DFT results

## GaSc₂F₉ (space group P3̄m1)
HSE06 hybrid DFT results
remark: doubtful: it includes the strain energy of another functional's geometry
energy of mixing from ScF3 and GaF3 in the Pm-3m structure: -7.721 meV/atom